According to r2SCAN, Ca2Ni4Ge3P (P4mm) has a bulk resistivity times mean free path along the axis where the product is largest of 14.5 ×10⁻¹⁶ Ω m². According to r2SCAN, Sr4CaPd2 (Ima2, No. 46) has a bulk resistivity times mean free path along the axis where the product is largest of 62.7 ×10⁻¹⁶ Ω m². According to r²SCAN+rVV10, Y4GeTe2Se (P2/m, No. 10) has a bulk resistivity times mean free path along the axis where the product is largest of 36.1 ×10⁻¹⁶ Ω m². At the r2SCAN level, Ni8GaGe2 (C2/m, No. 12) shows a bulk resistivity times mean free path along the axis where the product is largest of 10.7 ×10⁻¹⁶ Ω m². At the r²SCAN+rVV10 level, BaZnInBi2 (C2/m) shows a bulk resistivity times mean free path along the axis where the product is largest of 179 ×10⁻¹⁶ Ω m². According to r2SCAN, SmMn4Co8 (I4/mmm) has a bulk resistivity times mean free path along the axis where the product is largest of 23.7 ×10⁻¹⁶ Ω m² and a transport spin polarization of 70 %. At the r2SCAN level, Sc3CuSe (C2/m, No. 12) shows a bulk resistivity times mean free path along the axis where the product is largest of 77.5 ×10⁻¹⁶ Ω m². At the r2SCAN level, Sr8Au2In (C2/m, No. 12) shows a bulk resistivity times mean free path along the axis where the product is largest of 45.7 ×10⁻¹⁶ Ω m². According to r2SCAN, Rh3AgZn4 (P4/mmm) has a bulk resistivity times mean free path along the axis where the product is largest of 15.0 ×10⁻¹⁶ Ω m². At the r²SCAN+rVV10 level, La4BiNS2 (Cmcm, No. 63) shows a bulk resistivity times mean free path along the axis where the product is largest of 96.1 ×10⁻¹⁶ Ω m². According to r2SCAN, Y4AuS3 (Cmmm, No. 65) has a bulk resistivity times mean free path along the axis where the product is largest of 22.3 ×10⁻¹⁶ Ω m². According to r2SCAN, Pt4Ge3Si (Pm) has a bulk resistivity times mean free path along the axis where the product is largest of 23.0 ×10⁻¹⁶ Ω m².